r²SCAN+rVV10 run on bare w-ZnO(10-10), Ti atom (in Cl2Ti; bonded to 2 Cl, and to 4 O of the surface) of the adsorbed product of the step TiCl3* → TiCl2* + Cl* (earlier: TiCl4 dissociates at its bond to Cl), coverage 0.75 × 10¹⁴ cm⁻² (remark: the product may have lower forms) finished: shortest bond length Ti-Cl = 2.48 Å, longest bond length Ti-Cl = 2.87 Å, shortest bond length Ti-O (to the surface) = 1.81 Å, longest bond length Ti-O (to the surface) = 2.10 Å, height above the adsorbate-free surface's top heavy atom = 0.0 Å